compound  symmetry  theory  result
BaMoAsO6  P312  DFT (r2SCAN)  lattice parameter a 5.165 angstrom; unit cell dimension c 5.665 angstrom; ρ 5.129 g/cm3; average nearest-neighbour interatomic distance 1.961 angstrom
Al2InGa5As7Sb  Pm  DFT (r2SCAN)  lattice parameter a 7.083 angstrom; b 4.088 angstrom; unit cell dimension c 13.61 angstrom; ρ 4.982 g/cm3; average nearest-neighbour interatomic distance 2.479 angstrom; ∠(a, c) of the conventional cell 100.2 degrees